## Ga3Al2Bi3Sb2 in C2
PBEsol results
lowest ω_opt(Γ) (< 0 if imaginary): 48.89 cm^-1

## Pb4ZnS5 in I-4m2
r2SCAN results
lowest ω_opt(Γ) (< 0 if imaginary): -64.21 cm^-1

## Cd3 Hg1 S2 Se2 in R3m, #160
PBEsol results
lowest ω_opt(Γ) (< 0 if imaginary): 23.74 cm^-1

## Ca1 Pb1 Sr2 Te4 in P2/m, #10, uniaxial strain ε = +1% along [001]
r2SCAN results
lowest ω_opt(Γ) (< 0 if imaginary): 41.21 cm^-1
average electronic part of the relative permittivity: 7.003
isotropically averaged refractive index n(λ → ∞): 2.646

## Cu3AuN in Pm-3m
PBEsol results
lowest ω_opt(Γ) (< 0 if imaginary): 117.7 cm^-1
dimensionless electron–phonon coupling λel-ph: 0.252
mean free path le of conduction electrons at 300 K: 11.35 nm

## Br4 Cl1 I1 In2 in Cm, #8, cell parameters taken from Sc2Br4ICl
r²SCAN+D3(BJ) results
lowest ω_opt(Γ) (< 0 if imaginary): 52.96 cm^-1

## NiAs-type SnCu
HSE03 results
lowest ω_opt(Γ) (< 0 if imaginary): 100.6 cm^-1

## Cd1 Sc2 in Cmcm, #63, cell parameters taken from Sc2Zn
PET-OMat-S (machine-learned potential) results
lowest ω_opt(Γ) (< 0 if imaginary): 43.65 cm^-1

## MgLaScCd in F-43m, +1% uniaxial strain along [100]
HSE06 results
lowest ω_opt(Γ) (< 0 if imaginary): 96.23 cm^-1

## Ag1 Br2 Rb1 in R-3m, #166
PBEsol results
lowest ω_opt(Γ) (< 0 if imaginary): 57.12 cm^-1
average electronic part of the relative permittivity: 3.873
isotropically averaged refractive index n(λ → ∞): 1.968
optical birefringence (extraordinary minus ordinary): -0.119

## Ni2 Ru3 in R-3m, #166
PBEsol results
lowest ω_opt(Γ) (< 0 if imaginary): 81.45 cm^-1

## NbRuIrCo in Pmmm, +1.6% biaxial strain in the (001) plane
r2SCAN results
lowest ω_opt(Γ) (< 0 if imaginary): 134.7 cm^-1

## NbSnS2Se2 in P-3m1, -2.4% biaxial strain in the (0001) plane
HSE06+D3(BJ) results
lowest ω_opt(Γ) (< 0 if imaginary): 37.18 cm^-1

## Au1 In1 Ni1 in F-43m, #216
LDA results
lowest ω_opt(Γ) (< 0 if imaginary): 141.1 cm^-1

## Cu2InGaSe2Te2 in C2, +3% biaxial strain in the (001) plane
PBEsol results
lowest ω_opt(Γ) (< 0 if imaginary): 55.03 cm^-1

## Li4 Mg1 N2 in R-3m, #166
PET-OMat-S (machine-learned potential) results
lowest ω_opt(Γ) (< 0 if imaginary): 182.2 cm^-1

## Ag2 Ge1 Hg1 S4 in I-42m, #121
LDA results
lowest ω_opt(Γ) (< 0 if imaginary): 24.69 cm^-1

## SnSiP2 in I-42d
r2SCAN results
lowest ω_opt(Γ) (< 0 if imaginary): 60.27 cm^-1

## Sr2In2O5 in I-42m, on the lattice of Ba2In2O5
PBEsol results
lowest ω_opt(Γ) (< 0 if imaginary): 38.83 cm^-1
average electronic part of the relative permittivity: 4.502
isotropically averaged refractive index n(λ → ∞): 2.122
optical birefringence (extraordinary minus ordinary): -0.023

## O6 Sc1 Y3 in R-3, #148, uniaxial strain ε = -2% along [11-20]
PBEsol results
lowest ω_opt(Γ) (< 0 if imaginary): 104.7 cm^-1
average electronic part of the relative permittivity: 4.197
isotropically averaged refractive index n(λ → ∞): 2.049

## Sr2Zn3CdO6 in C2, on the lattice of Ba2Zn3CdO6
SevenNet-l3i5 (machine-learned potential) results
lowest ω_opt(Γ) (< 0 if imaginary): -94.55 cm^-1

## Hg1 Te2 Zn1 in I-42d, #122
PET-OMAD-S (machine-learned potential) results
lowest ω_opt(Γ) (< 0 if imaginary): 25.07 cm^-1

## Bi2 K2 Mg1 Sr1 in P-4m2, #115
PBEsol results
lowest ω_opt(Γ) (< 0 if imaginary): 46.79 cm^-1

## Cd2Hg3Te5 in I-4m2
PBEsol results
lowest ω_opt(Γ) (< 0 if imaginary): 21.12 cm^-1

## As1 Cu3 Te4 in P-43m, #215, at 0.5 gigapascals
LDA results
lowest ω_opt(Γ) (< 0 if imaginary): 42.04 cm^-1

## As1 Ca1 P3 Pd2 in Imm2, #44
r2SCAN results
lowest ω_opt(Γ) (< 0 if imaginary): 53.46 cm^-1

## K1 Rb1 Sn1 Zn1 in P21/m, #11
CHGNet 0.3.0+D3(BJ) (machine-learned potential) results
remark: doubtful: it relaxed to a cell whose proportions differ from the given one's by over 8%
lowest ω_opt(Γ) (< 0 if imaginary): -54.44 cm^-1

## SrCa3S4 in R-3m
SevenNet-0 (machine-learned potential) results
lowest ω_opt(Γ) (< 0 if imaginary): 74.23 cm^-1

## I1 Mg1 N1 Sr1 in P63mc, #186
PET-OMAD-S (machine-learned potential) results
lowest ω_opt(Γ) (< 0 if imaginary): 37.97 cm^-1

## Nb2GeC MAX phase in P63/mmc
PBEsol results
lowest ω_opt(Γ) (< 0 if imaginary): 101.9 cm^-1

## Cd1 Mg3 Te4 in Pmm2, #25
r2SCAN results
lowest ω_opt(Γ) (< 0 if imaginary): 38.29 cm^-1
average electronic part of the relative permittivity: 5.471
isotropically averaged refractive index n(λ → ∞): 2.339

## Na1 S2 Sc1 in R3m, #160
PBEsol results
lowest ω_opt(Γ) (< 0 if imaginary): 124.6 cm^-1
average electronic part of the relative permittivity: 6.276
isotropically averaged refractive index n(λ → ∞): 2.505
optical birefringence (extraordinary minus ordinary): -0.457